First-principles data

When the reactant complex of the gas-phase oxidative addition Rh(EtCp)(CO) + H2O → RhH(EtCp)(OH)(CO) (singlet) is calculated with r²SCAN-D4//ωB97X-D3(BJ) (remark: not checked against measurements), the ΔH(298 K) relative to separated reactants is -76.2 kJ mol⁻¹.
When the pre-reactive complex of (CH₃)₂NNH₂ and Co(acac)2 on the gas-phase protolysis path eliminating acacH to give Co(CH₃N(CH₃)NH)(acac) (quartet; Hacac: acetylacetone (enol), acac: acetylacetonate) is calculated with r²SCAN-D4//ωB97X-D3(BJ) (remark: not checked against measurements), the ΔH(298 K) relative to separated reactants is -55.8 kJ mol⁻¹.
We ran PBE0-D3(BJ)//ωB97X-D3(BJ) on a gas-phase ligand-exchange intermediate (reactants Ti(CH$_3$)Cl$_3$ + Al(C$_2$H$_5$)$_3$, products Ti(C$_2$H$_5$)Cl$_3$ + Al(C$_2$H$_5$)$_2$(CH$_3$)) (singlet, with both the old and the new bonds) (remark: not checked against measurements) and found that its ΔH(298 K) relative to separated reactants is -44.2 kJ mol⁻¹.
We ran PW6B95-D3(BJ)//ωB97X-D3(BJ) on the pre-reaction complex of the gas-phase ligand exchange ReF$_6$ + AlH$_3$ → ReHF$_5$ + AlH$_2$F (doublet) (remark: not checked against measurements; strong spin-orbit coupling is left out) and found that its ΔH(298 K) relative to separated reactants is -26.9 kJ mol⁻¹.
When the reactant complex of the gas-phase abstraction Mo((CH3)3CN)2(N(CH3)2)2 + H → Mo((CH3)3CN)2(CH3NCH2)(N(CH3)2) + H2 (doublet) is calculated with ωB97M-V//ωB97X-D3(BJ) (remark: not checked against measurements), the ΔH(298 K) relative to separated reactants is 1.6 kJ mol⁻¹.
When the product complex of the gas-phase abstraction RhF6 + GeH3 → RhF5 + GeH3F (triplet) is calculated with PW6B95-D3(BJ)//ωB97X-D3(BJ) (remark: not checked against measurements), the ΔH(298 K) relative to separated reactants is -471.6 kJ mol⁻¹.
When the reactant complex of the gas-phase insertion SiH(N(CH3)2)3 + SiF2 → CH3N(CH3)Si(N(CH3)2)(SiHF2)N(CH3)CH3 (singlet) is calculated with PW6B95-D3(BJ)//ωB97X-D3(BJ) (remark: not checked against measurements), the ΔH(298 K) relative to separated reactants is -72.2 kJ mol⁻¹.
We ran PBE0-D3(BJ)//ωB97X-D3(BJ) on the reactant complex of the gas-phase protolysis MoO2(acac)2 + H2O2 → MoO2(acac)(OOH) + Hacac (singlet; Hacac: acetylacetone (enol), acac: acetylacetonate) (remark: not checked against measurements) and found that its ΔH(298 K) relative to separated reactants is -41.8 kJ mol⁻¹.
When the product complex of the gas-phase abstraction Rh(cod)Cp + F → Rh(cyclo[CH2CH2CHCHCH2CHCHCH])Cp + HF (doublet; cod: 1,5-cyclooctadiene) is calculated with PBE0-D3(BJ)//ωB97X-D3(BJ) (remark: not checked against measurements), the ΔH(298 K) relative to separated reactants is -224.4 kJ mol⁻¹.
When the reactant complex of the gas-phase abstraction Nb(CH3)3Cl2 + CH3 → Nb(CH3)3Cl + CH3Cl (doublet) is calculated with r²SCAN-D4//ωB97X-D3(BJ) (remark: not checked against measurements), the ΔH(298 K) relative to separated reactants is 1.2 kJ mol⁻¹.
We ran PBE0-D3(BJ)//ωB97X-D3(BJ) on the Pt(CH$_3$)$_2$···PH$_3$ precursor complex on the gas-phase oxidative-addition pathway to PtH(CH$_3$)$_2$(PH$_2$) (singlet) (remark: not checked against measurements; strong spin-orbit coupling is left out) and found that its ΔH(298 K) relative to separated reactants is -125.7 kJ mol⁻¹.
When the product complex of the gas-phase ligand exchange Ni(acac)2 + Al(CH3)3 → Ni(acac)(CH3) + Al(acac)(CH3)2 (triplet; acac: acetylacetonate) is calculated with PW6B95-D3(BJ)//ωB97X-D3(BJ) (remark: not checked against measurements; a ground state's spin is unsure), the ΔH(298 K) relative to separated reactants is -128.6 kJ mol⁻¹.
We ran PBE0-D3(BJ)//ωB97X-D3(BJ) on an intermediate in the gas-phase formation of WH₂(O)₂ and AlH₂Cl from WH(O)₂Cl and AlH₃ via ligand exchange (singlet spin state, its reacting bonds limited to the old tungsten–chlorine and the new tungsten–hydrogen) (remark: not checked against measurements) and found that its ΔH(298 K) relative to separated reactants is -164.4 kJ mol⁻¹.
When the reactant complex of the gas-phase oxidative addition Ir(Me-amd)(CO) + SiH2Cl2 → Ir(Me-amd)(SiH2Cl)Cl(CO) (singlet; Me-amd: N,N'-dimethylacetamidinate) is calculated with PW6B95-D3(BJ)//ωB97X-D3(BJ) (remark: not checked against measurements), the ΔH(298 K) relative to separated reactants is -23.0 kJ mol⁻¹.
When a gas-phase ligand-exchange intermediate (reactants RuHF$_4$ + BH$_3$, products RuH$_2$F$_3$ + BH$_2$F) (quartet, with both the old and the new bonds) is calculated with PBE0-D3(BJ)//ωB97X-D3(BJ) (remark: not checked against measurements), the ΔH(298 K) relative to separated reactants is -91.6 kJ mol⁻¹.
When the reactant complex for gas-phase abstraction from Pt(CH$_3$)$_2$(CO)$_2$ by OH to give Pt(CH$_2$)(CH$_3$)(CO)$_2$ and H$_2$O (doublet) is calculated with r²SCAN-D4//ωB97X-D3(BJ) (remark: not checked against measurements), the ΔH(298 K) relative to separated reactants is -62.9 kJ mol⁻¹.